Computed values

GGA-PBEsol predicts that Au$_3$CuSn$_2$Sb$_2$ [P2/m] ((1,1) superlattice) has a DOS within ~0.4 eV of E$_F$ of 0.393 states/eV per atom.